First-principles data

Calculations on an O atom (bonded to 3 In and 1 Ga; 3.07 Å from the defect) at an O vacancy holding one H (charge -1; as H on metal; the missing O was bonded to 3 In; nearest metals In at 1.9 Å, In at 2.0 Å, In at 2.4 Å, In at 3.0 Å and Ga at 3.5 Å) in amorphous multicomponent oxide with In, Ga and Zn cations in a mole ratio of 3:2:1 with r²SCAN (remark: such values missed their lab check; a learned potential made the glass; metals trap two of the electrons, and in HSE06 such forms are almost never as stable as charge +1) yield a ¹⁷O QCC (C_Q) of 1.58 MHz and an asymmetry parameter η of the electric field gradient tensor of 0.77.
Calculations on Sn on In's site next to Zn on In's site in bixbyite In2O3 (space group Ia-3) (in its lowest form at each charge) with r²SCAN (remark: not checked against measurements) yield a lowest principal elastic dipole moment at charge 0 (positive sign: defect expands the lattice) of -8.2 eV, a P_2 (q = 0), elastic dipole tensor eigenvalue with P_1 ≤ P_2 ≤ P_3 (positive for expansion) of -6.5 eV and a highest principal component of the elastic dipole tensor, P_max (charge state 0, positive for expansion of the host) of -5.3 eV.
Calculations on a substitutional Co impurity at the Hf site in ordered Hf0.5Zr0.5O2 (space group Pc, #7) (polar orthorhombic phase, Hf and Zr in alternate (001) planes, charge +1, spin 1, about C1 symmetry, nucleus: Zr with 7 O at 2.08 to 2.29 Å, 3.63 Å from the atom with the most spin) with HSE (remark: a lower, rearranged state exists; the ground state is unsure) yield an integrated spin magnetization in the atom's Voronoi volume of 0.003 electrons, a s-orbital spin population in the atom's PAW sphere of 0.001 electrons, a PAW-sphere p spin population of the atom of 0.001 electrons and an integrated d spin density inside the atomic PAW sphere of 0.001 electrons.
With r2SCAN+rVV10, we obtain for the band of the bend of SiH bonded to three Si (4 modes per cell) beside the reacting site before the step Ga(CH3)3(g) → Ga(CH3)2* + CH3* (at two bonded surface atoms (bare Si and bare Si)) on Si(110) covered with hydrogen except at the reacting site (1.3 nm² per periodic cell) (remark: not checked against measurements) an infrared intensity per cell for polarization perpendicular to the surface of 1.9 km/mol.
With DD-r2SCAN, we obtain for In on Hf's site next to Lu on Hf's site in monoclinic HfO2 (space group P21/c) (net spin 1 μB at charge -1 and 0 μB at charge -2, in a metastable form at charge -2) (remark: one charge is never the lowest (negative U); the pair isn't bound at some charges; from an extrapolated curve; such values missed their lab check) a Franck–Condon shift d_FC in charge state -1, from the geometry of charge state -2 of 1.19 eV and a Huang–Rhys S of the final charge state -1 after a vertical transition at the geometry of charge state -2 of 37.
Calculations on chromium impurity atoms dissolved in NiAl (space group Pm-3m, #221) (Δμ_i ≤ 0 and vacancy E_f ≥ 0 as the only bounds on the rich limits, no limits from other compounds) with r²SCAN (remark: this method missed its lab check; this route is in doubt) yield an activation energy for Ni-vacancy-mediated diffusion at equilibrium under Ni-rich conditions, referenced to the most stable site of 5.15 eV and an activation energy for Ni-vacancy-mediated diffusion at equilibrium under Al-rich conditions, referenced to the most stable site of 2.79 eV.
With harmonic transition-state theory on rev-vdW-DF2, we obtain for the reaction Ru(dmbd)(CO)3* → Ru(CO)3* + dmbd* on Al-terminated RuAl(100) precovered with 16.1 H per nm² (1.61 nm² cell, dmbd: 2,3-dimethylbutadiene) (remark: this method missed its lab check on clean surfaces' barriers; DFT didn't follow the whole path; may be too fast, as any rise to the separated fragments isn't counted) a log10(k_f/s⁻¹) at 200 °C of 9.6, a log10(k_f/s⁻¹) at 300 °C of 10.1, a log10(k_f/s⁻¹) at 400 °C of 10.5 and a log10 of the reactive uptake coefficient at 300 °C, excluding site blocking by the layer of 0.0.
With HSE, we obtain for a vacancy of Si in ZrSiO4 (space group I41/amd) (charge 0, spin 1, about C1 symmetry, nucleus: O with 2 Zr at 1.97 Å, 2.44 Å from the atom with the most spin) (remark: a lower, rearranged state exists; the state is in doubt) a smallest-magnitude principal value of the ¹⁷O hyperfine tensor of -1.45 MHz, an oxygen-17 hyperfine interaction tensor eigenvalue with the middle absolute value of -1.90 MHz, an oxygen-17 hyperfine interaction tensor eigenvalue farthest from zero of -11.5 MHz and a core contribution to the ¹⁷O Fermi contact term of 2.65 MHz.
With HISS, we obtain for a substitutional Cu impurity at the In site in zinc-blende InP (space group F-43m, #216) (total magnetic moment 2 μB for q = 0 and 1 μB for q = -1) (remark: from an extrapolated curve; such barriers missed their lab check, and real ones can be far lower) a height of the crossing point above the initial-state minimum in the configuration coordinate diagram, hole capture at q = -1 of 0.07 eV.
With LAK on r2SCAN geometries, we obtain for an O atom (bonded to 1 In and 2 Ga; 3.81 Å from the defect) at interstitial H (charge -1; as a hydroxyl; nearest metals Ga at 2.3 Å, Ga at 2.5 Å, In at 2.5 Å, In at 3.2 Å and In at 3.2 Å) in amorphous In-Ga oxide (In:Ga = 1:1) (remark: such values missed their lab check; a learned potential made the glass; metals trap two of the electrons, and in HSE06 such forms are almost never as stable as charge +1; includes a lasting rearrangement of the glass) a ¹⁷O QCC (C_Q) of 5.42 MHz.
Calculations on a Zn atom (neighbours O at 1.99, 2.00 and 2.06 Å; H at 1.66 Å; nearest metal Zn at 2.91 Å; 1.66 Å from the defect) at an O vacancy with one H 2.2 Å away (charge -1; as H on metal; the missing O was bonded to 2 In and 1 Zn; the metals nearest to the vacant site are Zn at 1.7 Å, In at 1.7 Å, In at 1.9 Å, Zn at 3.1 Å and Zn at 3.5 Å) in amorphous ternary oxide containing indium and zinc in a mole ratio of 1 to 1 with LAK on r2SCAN geometries (remark: such values missed their lab check; a learned potential made the glass; it may ionize in a larger cell; metals trap two of the electrons, and in HSE06 such forms are almost never as stable as charge +1) yield a ⁶⁷Zn C_Q of 12.1 MHz and an asymmetry parameter η of the electric field gradient tensor of 0.71.
Calculations on an H atom (neighbours Zn at 1.57 Å (which has 4 O); nearest O at 2.74 and 2.77 Å) at interstitial H (charge -1; as H on metal; nearest metals Zn at 1.6 Å, Ga at 2.9 Å, In at 3.0 Å, Zn at 3.0 Å and In at 3.5 Å) in amorphous multicomponent oxide with In, Ga and Zn cations in a mole ratio of 2:1:2 with r²SCAN (remark: such values missed their lab check, which had only other elements; a learned potential made the glass; usually not the lowest form at this charge) yield a ²H quadrupolar coupling constant (C_Q) of 0.062 MHz and an asymmetry parameter η of the electric field gradient tensor of 0.03.
Calculations on the band of the bend of OH bonded to Si (mixed with the Si-O stretch of OH bonded to Si; motion of the slab's own bonds; 2 modes per cell) at the reacting site before the step O-H* + HfBr4 → O-HfBr3* + HBr on hydroxylated (101) face of α-cristobalite SiO2 with 4.9 OH nm⁻² present as single silanols (1.6 nm² per periodic cell) with r2SCAN+rVV10 yield a portion of the band attributable to the stated motion of 59 %.
Calculations on a C atom (in C4F2; bonded to F and 2 C, and to Ta of the surface) of reacted hexafluorobutadiene (split into 4 × F (on Ta) and C4F2 (on Ta)) on clean Ta(110) surface (adsorbed at a surface density of 0.81 × 10¹⁴ per cm²) with r2SCAN+rVV10 (remark: other products may be lower) yield a bond length d(C-F) of 1.35 Å, a minimum C–C bond length of 1.39 Å, a largest bond length d(C–C) of 1.44 Å, an interatomic distance of the C-Ta bond (adsorbate to substrate) of 2.34 Å and a z coordinate relative to the highest non-hydrogen atom of the slab without adsorbate of 2.1 Å.
With r²SCAN, we obtain for an In atom (bonded to 5 O; 2.28 Å from the defect) at an O vacancy (charge +2; the missing O was bonded to 4 In and 1 Zn; nearest metals In at 2.3 Å, In at 2.3 Å, Zn at 2.4 Å, In at 2.4 Å and In at 2.5 Å) in amorphous ternary oxide containing indium and zinc in a mole ratio of 2 to 1 (remark: such values missed their lab check, which had only other elements; a learned potential made the glass) a nuclear quadrupole interaction constant C_Q(¹¹⁵In) of 119 MHz and an asymmetry parameter η of the electric field gradient tensor of 0.82.
With ωB97M-V/C-PCM//B3LYP-D4, we obtain for the reaction of Si(NHSiH3)(OH)2-NHSiH3 (cluster model of silicon nitride) with HO2⁻ in water that cleaves the Si-N bond of the cluster while leaving the O-O bond of HO2⁻ intact (1 M etchant, 3 more waters treated explicitly, associative channel) (remark: this method missed its lab check; ωB97M-V's Si-N barriers are far below those from measured etch rates) a Gibbs free energy barrier at 25 °C (largest rise from the reactants or any preceding minimum) of 60.2 kJ mol⁻¹ and a lg(k/s⁻¹) per bond from Eyring theory at 25 °C and c(etchant) = 1 mol/L of 2.2.
Calculations on an ordered monolayer of the amine C18H39N (R-NH2 → RNH2*, R = octadecyl) on uncoated AlN(10-10) substrate (Γ = 4.32 molecules nm⁻², 2/cell) with optB88-vdW on rev-vdW-DF2 geometries (remark: not checked against measurements; protons moved, so the layer isn't quite the equation's product) yield a reaction energy per molecule relative to the uncoated surface and gas-phase molecules (negative = favorable) of -4.55 eV.
Calculations on an O atom (bonded to 1 H at 1.00 Å and 2 Al at 1.78 to 1.86 Å; bonded to the added H; 1.9 Å into the amorphous Al2O3 from the interface) at an O vacancy with added 2 H (charge +4; 0.4 Å into the amorphous Al2O3 from the interface) in a stack of amorphous Al2O3 on amorphous InGa3Zn2O8 with PBEsol ΔSCF on HSE06 geometries (remark: atoms' shifts narrowly missed their lab check; one small model of the interface; includes a wider rearrangement of the stack; an unsure alignment; the passivant doesn't stay bonded at the defect) yield an O 1s CLS vs. the same atom with the defect absent of 2.11 eV, an initial-state part of the defect-induced O 1s BE shift (same atom, with vs. without the defect) of 1.64 eV and a final-state relaxation contribution to the O 1s BE shift vs. the same atom with no defect of 0.47 eV.
With RPBE on rescaled r2SCAN geometries, we obtain for the W-O pair (W on Mo's site and interstitial O) in Mo (space group Im-3m) (108-site supercell) (remark: not checked against measurements) a binding energy of the lowest-energy configuration found (positive = attractive) of 0.008 eV.
Calculations on Al2O3/Si(001) interface with a nearby oxygen vacancy (lower Si(001)/a-Al2O3 interface (interface 2), 6.7 Å into the a-Al2O3, site bonded to 3 Al) with r²SCAN (remark: one site in one model; a lower structure may be missing; the same calculation in HSE06 missed its lab check) yield an effective correlation energy U_eff at charge state +1 of 0.30 eV.
Calculations on the reaction Nb-O + CH3OH → Nb-OCH3 + H-O of one molecule with one Nb-O bond in a-Nb2O5 (product, from one representative scissile bond (2.15 Å) with the attacked Nb centre bound to 6 O and the leaving-group O bound to 3 Nb at 118° and 131° to the scissile bond) with r2SCAN+rVV10 (remark: a learned potential made the glass; other bonds change too; the attacked bond doesn't fully break) yield a QTAIM charge of the attacked Nb center of 2.85 e, a leaving O Bader charge of -1.31 e, a Bader charge on the O atom of the molecule of -1.20 e and a partial charge (Bader) on the transferred H of 0.65 e.
With DD-r2SCAN + one-dimensional multiphonon theory with HSE06 coupling, we obtain for N on O's site in theta-Al2O3 (space group C2/m) (on the O site with 3 Al neighbours at a mean 1.83 Å, net spin 1 μB at charge +2 and 0 μB at charge +1, in a metastable form at charge +1) (remark: the repulsion is overstated; such values missed their lab check badly, and real capture can be far faster) a hole-capture cross section of the +1 charge state at 300 K, direct multiphonon process of 3.1e-23 cm².
Calculations on the S–vacancy complex (S_O–v_O) in monoclinic Ga2O3 (first O site 3-coordinate by Ga, mean 1.91 Å, second O site 3-coordinate by Ga, mean 1.87 Å, spin-only moments 1 μB (charge +1) and 0 μB (charge 0), charge +1 in a higher-lying local minimum) with HSE (remark: one charge is never the lowest (negative U); the host also self-traps holes; such values missed their lab check) yield a PL band width W(0 K) for hole capture by the 0 state of 0.47 eV.
With r²SCAN, we obtain for an O vacancy near the o-HfO2(100)/a-SiO2 interface (distance into orthorhombic HfO2 from interface 1: 1.8 Å, site with 3 Hf bonds) (remark: one site in one model; the same calculation in HSE06 missed its lab check) a (0/-2) charge transition level above the VBM of orthorhombic HfO2 of 4.13 eV.
With r2SCAN on r2SCAN+rVV10 geometries, we obtain for a C atom (bonded to F, and to 2 Si and 2 Ti of the surface) of intact adsorbed CF on pristine C54 TiSi2(001) (adsorbed at a surface density of 0.64 × 10¹⁴ per cm²) (remark: the thin slab distorts; the surface is metastable, as it has a lower form; at best metastable, as a reacted form is lower) a ground-state q_Bader(C) of -1.29 e, a Bader charge on core-ionised C, counting the hole's positive charge of -1.28 e and a ΔN_Bader of the adsorbate (core-hole state minus ground state, overestimates charge transfer) of 0.72.
Calculations on a free-standing 0.59 nm thick (101) film of MoSi2 (space group I4/mmm) (6 atomic layers, both faces Si-terminated and cut 0.99 Å above the next Mo layer, with 7.4 N atoms/nm² adsorbed in an ordered layer on the top face, 300 K, current along [1-1-1]) with r²SCAN (remark: not checked against measurements; partly reconstructed from the ideal cut; magnetic here, unlike the bulk, perhaps spuriously; functionals differ widely on its moments) yield a ballistic conductance per unit width of 3.22 G₀/nm, a specific ballistic conductance G_b/A of 0.420 ×10¹⁵ S/m², a ratio of ballistic conductance per cross-sectional area to that of the bulk of 3.11, a conductivity normalised by its bulk value at the same constant τ of 1.73, a relative contribution of the majority spin channel to the total ballistic conductance of 50 % and a ballistic conductance relative to the clean film along the same crystal direction of 0.695.
With RPBE//r2SCAN+rVV10, we obtain for the etch step CH3Cl(g) → CH3 (on 1 O) + Cl (on 1 Ge) (CH3Cl breaking its C-Cl bond) on bare (110) surface of rutile GeO2 (A_cell = 1.07 nm²) (remark: not checked against measurements; sensitive to the slab's thickness) an E_ads of the reactant (negative if bound) of 0.04 eV and a reaction energy from separated reactants to product of -0.45 eV.
Calculations on the interfacial fluorine interstitial in coincidence-matched C54-TiSi2(001)/TiN(111) with the TiN slab terminated by N (solute density one per 1.38 nm², 7:19 coincidence cell, 4.2° rotation, TiN strained by -3.1% and -3.6%, cell setting with a shortest and c longest) with RPBE (remark: the same calculation in r2SCAN missed its lab check; an idealized interface, with no sites tried inside the TiN; on the faces it's nearly two separate defects; the fracture surfaces are metastable; may depend strongly on the coverage; the host has moments that may be an artifact; the conductor would break within itself first) yield an effect of solute on work of separation, per solute atom, Rice-Wang (positive = cohesion-enhancing, negative = embrittling), TiN-side fracture surface carrying the solute of -1.38 eV.
With r²SCAN, we obtain for a Zn atom (bonded to 3 O; to 4 O without the defect; 1.88 Å from the defect) at an O vacancy (charge 0; the missing O was bonded to 1 Ga and 3 Zn; nearest metals Zn at 1.5 Å, Zn at 1.6 Å, Zn at 1.9 Å, Ga at 1.9 Å and Zn at 3.7 Å) in amorphous ternary oxide containing gallium and zinc in a mole ratio of 1 to 1 (remark: such values missed their lab check; a learned potential made the glass) a ⁶⁷Zn C_Q of -22.9 MHz and an asymmetry parameter η of the electric field gradient tensor of 0.79.
With r2SCAN+rVV10//rev-vdW-DF2, we obtain for the surface dissociation step HfHNF* + * → HfNF* + H* on Hf/N-terminated HfN(100) (remark: this method puts whole depositions too far uphill) a Δ_rE for separately adsorbed species of 0.48 eV.
Calculations on an In atom (bonded to 6 O; to 7 O without the defect; 2.38 Å from the defect) at an O vacancy (charge 0; the missing O was bonded to 2 In and 2 Ga; nearest metals Ga at 1.6 Å, In at 2.1 Å, Ga at 2.2 Å, In at 2.4 Å and Ga at 3.4 Å) in amorphous ternary oxide containing indium and gallium in a mole ratio of 2 to 1 with LAK on r2SCAN geometries (remark: such values missed their lab check, which had only other elements; a learned potential made the glass; the structure isn't a minimum in HSE06) yield a nuclear quadrupole interaction constant C_Q(¹¹⁵In) of -276 MHz.
Calculations on the Al–Si complex (Al_B–Si_B) in h-BN (space group P6_3/mmc, #194) (at the measured lattice, charge 0, spin 1/2, about C1 symmetry, nucleus: N with 2 B at 1.42 to 1.44 Å and 1 Si at 1.70 Å, 1.7 Å from the atom with the most spin) with r2SCAN on HSE06 geometries (remark: in a test radical the isotropic part was over 25% off the all-electron value) yield a ¹⁴N Fermi contact hyperfine constant of 22.4 MHz and a ¹⁴N dipolar HFCC A_dip (A∥ = A_iso + 2A_dip) of 2.80 MHz.